Simulation summary

manganese at a Σ5 coincidence-site-lattice symmetric tilt boundary in fcc Ir, (310) plane and [001] tilt axis, with 1.07 solute atoms per square nanometre by RPBE (remark: the same calculation in r2SCAN missed its lab check; the functionals disagree on the sign) => strongest-binding-site segregation energy, relative to the most stable site in bulk Ir (negative if bound) -0.10 eV
interfacial diffusion of P along the N-terminated Ir(111)–TiN(111) coincidence boundary, commensurate 16:13 interface supercell, rotated 13.9°, TiN strained 0.8%/0.8% by PBEsol (remark: the same calculation in r2SCAN missed its lab check; an idealized interface) => E_seg relative to the most stable bulk Ir site (negative = bound) -2.58 eV
P interfacial diffusion along the coincidence boundary between Ir(111) and 3C-SiC(111) terminated by Si, commensurate 4:3 interface supercell, rotated 30°, SiC strained 1.9%/1.9% by PBEsol (remark: the same calculation in r2SCAN missed its lab check; an idealized interface) => E_seg relative to the most stable bulk Ir site (negative = bound) -1.15 eV
H diffusion along the coherent interface of Ir(111) with Ru(0001), matched at 1:1 surface cells, rotated by 0°, Ru strained by 0.5% and 0.5% by r²SCAN (remark: this method missed its lab check; an idealized interface; the defect probably lies lower away from the interface) => E_seg relative to the most stable bulk Ir site (negative = bound) -0.37 eV
O diffusion along the coincidence interface of Ir(111) with two sheets of graphene, supercell with 13:16 surface unit cells, rotation angle 13.9°, in-plane strains in graphene of -0.5% and -0.5% by RPBE+D4 (remark: the same calculation in r2SCAN missed its lab check; an idealized interface) => E_seg relative to the most stable bulk Ir site (negative = bound) -4.34 eV